formula, space group, theory, result
GaIn3N3As, P3m1, r2SCAN, density 6.433 g/cm³; mean distance to the nearest neighbour 2.150 Å; lattice constant a 3.605 Å; lattice constant c 12.18 Å; mean distance from the In site to its first shell of neighbours 2.179 Å
Pb2STe, C2/m, HSE06, density 7.859 g/cm³; mean distance to the nearest neighbour 3.069 Å; lattice constant a 7.635 Å; lattice constant b 4.409 Å; lattice constant c 7.642 Å; β of the conventional cell 109.5 °